We ran DFT (PBE) on tetragonal SrCu4Sn2 [I4/mcm, tetragonal] and found that its magnetic moment is 0.00 μB/atom.

When tetragonal LuSF [P4/nmm, tetragonal] is calculated with r2SCAN, with faces that a learned potential relaxed and DFT didn't, the formation energy of a 5 nm particle, from slabs that a learned potential relaxed and DFT didn't is -3.116 eV per atom.

We ran DFT (r2SCAN) on rhombohedral TlTmS2 [R-3m, rhombohedral] and found that its formation energy is -1.73 eV/atom.

When K2B4N4S [P63/mmc] is calculated with DFT (r2SCAN), the density is 1.85 g/cm³ and the cohesive energy is 5.72 eV/atom.

We ran DFT (r2SCAN) on tetragonal Na7O2Br3 [I4/mmm, tetragonal] and found that its volume is 20.1 Å³/atom.

When GaP:Be,Te ([Be] = 10^19.8 cm⁻³, [Te] = 10^19.7 cm⁻³) grown at 1000 °C with anion share 0.35 is calculated with HSE (33% exact exchange) defect energies in mass action, the log10 of the holes per cm³ is 18.99.

When tetragonal RbPd2Ge2 [I4/mmm, tetragonal] is calculated with DFT (r2SCAN), the volume is 24.4 Å³/atom.

When tetragonal NpOS [P4/nmm, tetragonal] (face: (0 0 1)) is calculated with r2SCAN, with faces that PET-OMat relaxed and DFT didn't, the formation energy of a 5 nm particle, from slabs that a learned potential alone relaxed is -2.762 eV per atom.

We ran DFT (r2SCAN) on orthorhombic HoNiAl4 [Cmcm, orthorhombic] (remark: 4f moments left out) and found that its magnetic moment is 0.00 μB/atom.

We ran VASP (LDA) on knock-on displacement of Sn in GaAs at a strain of −1.5% and found that its displacement threshold is 13.1 eV, its least electron energy that displaces is 483 keV, its energy of the Frenkel pair is 5.27 eV and its pair's relaxation volume is -4.16 Å³.

When SV (q = 0) in 3C-SiC with strain components (+2%, +2%, +2%) is calculated with VASP (PBE, k-mesh), the zero-phonon line is 0.5578 eV, the Huang-Rhys factor S is 1.51 and the Stark dipole along z is -0.766 D.

We ran DFT (r2SCAN) on tetragonal CsLiCl2 [P4/nmm, tetragonal] and found that its electronic permittivity by r2SCAN is 2.58.

When orthorhombic LaPd2Al [Pnma, orthorhombic] is calculated with DFT (r2SCAN), the volume is 20.1 Å³/atom.

We ran HSE (33% exact exchange) with PBEsol spin-orbit shift on CuBr with 10^15.1 lithium dopant atoms per cubic centimetre, synthesized at 200 °C with the anion share set to 1 and found that its acceptor level is 0.238 eV.

We ran DFT (r2SCAN) on a (1-10)-oriented surface of triclinic RuB4S4 [P1, triclinic] (remark: may be polar) and found that its surface energy is 0.70 J/m2.

When MoS2 with 10^20.32 niobium dopant atoms per cubic centimetre, synthesized at 1100 °C with the anion share set to 0.85 is calculated with HSE06 defect energies with mass action (remark: in holes, at the solubility limit), the log10 of the doping limit per cm³ is 20.67.

When tetragonal La2C2O [P4/nmm, tetragonal] is calculated with r2SCAN+rVV10, the density is 6.08 g/cm³, the energy above competing phases is 43 meV/atom, the cohesive energy is 6.77 eV/atom and the states at Fermi level is 0.37 per eV per atom.

We ran r2SCAN+rVV10 on tetragonal Ta9P [P4/nmm, tetragonal] and found that its magnetic moment is 0.00 μB/atom.

We ran DFT (r2SCAN) on a (110)-oriented surface of kravtsovite (PdAg2S) (remark: on (110), nearest to Ag and Pd) and found that its barrier to splitting gaseous H2 in r2SCAN is 1.02 eV, its transition-state energy for splitting H2 in r2SCAN is 1.02 eV and its energy of H2's fragments side by side in r2SCAN is 0.39 eV.

When rhombohedral dysprosium orthoaluminate [R-3c, rhombohedral] is calculated with hybrid DFT (HSE06) (remark: 4f levels left out), the calculated band gap is 7.03 eV.

When trigonal Pb2Cd(BO3)2 [P-3, trigonal] is calculated with vdW-DF3-opt2, the density is 6.12 g/cm³ and the energy above competing phases is 36 meV/atom.

We ran RPBE on Au3In on Au(111) at 300 °C and 100 Pa and found that its lowest exchange energy with the second layer is 0.20 eV, its barrier of O + H is 0.59 eV and its barrier of OH + H is 0.26 eV.

We ran DFT (r2SCAN) on wurtzite BeTe [P63mc] and found that its formation energy is -0.46 eV/atom.

We ran r2SCAN+rVV10 on monoclinic Be3ZnPo2Te2 [C2, monoclinic] and found that its density is 6.35 g/cm³, its energy above competing phases is 22 meV/atom and its cohesive energy is 3.21 eV/atom.

We ran r2SCAN+rVV10 on tetragonal bismuth magnesium titanate [I4mm, tetragonal] and found that its formation energy is -2.28 eV/atom.

When a (11-20)-oriented surface of trigonal BaInSiH [P3m1, trigonal] is calculated with r2SCAN+rVV10, the ionization potential is 3.85 eV.

When tetragonal lithium carbodiimide [I4/mmm, tetragonal] is calculated with r2SCAN+rVV10, the magnetic moment is 0.00 μB/atom.

When monoclinic sodium nitrite [P21/c, monoclinic] is calculated with DFT (r2SCAN), the magnetic moment is 0.00 μB/atom.

When tetragonal NpSbTe [P4/nmm, tetragonal] is calculated with DFT (r2SCAN) (remark: the magnetic order is undecided), the largest atomic moment is 3.83 μB, the magnetisation is 0.00 T, the size of the spin polarisation at Fermi level is 0.0 % and the lead of parallel spins over the best other order is -3 meV per magnetic atom.

When CdSb2O4 [P21/m] is calculated with hybrid DFT (HSE06), the calculated least direct gap is 3.50 eV.

We ran DFT (r2SCAN) on D023 zirconium trialuminide and found that its bulk modulus is 110 GPa.

We ran our DFT code (r2SCAN) on (2/3 CN + 1/3 Cl)/3C-SiC(111) (Si face) and found that its ionisation potential is 9.85 eV and its electron affinity is 8.14 eV.